Calculated properties

Crystal	System	Method	Remark	E_ads per adsorbate at 8.6 nm⁻² (average, negative = bound) [eV]
an adlayer of NH3 on Rh(100)	1.16 nm² cell	optB88-vdW//rev-vdW-DF2	at best metastable in rev-vdW-DF2; a forced packing, past saturation	-0.46